Within DFT-LDA, anatase TiO₂:Te (1 Te_Ti per 8 f.u.) (P-42m, cell relaxed at zero pressure, axes as in ideal anatase with a ≤ b) (remark: the same calculation in r2SCAN+rVV10 missed its lab check; functionals disagree on whether it's polar) is found to have a soft-mode frequency along the a axis of 105 1/cm, a frequency of the soft mode polarized along b of 105 1/cm and a frequency of the c-polarised soft phonon of 99 1/cm.
Within DD-PBE0 on r²SCAN+rVV10 geometries, TiO₂ in the rutile structure ((100) film strained 50% of the way to the lattice of MoO2, space group Pnnm) (remark: not checked against measurements) is found to have a computed bandgap energy of 3.13 eV.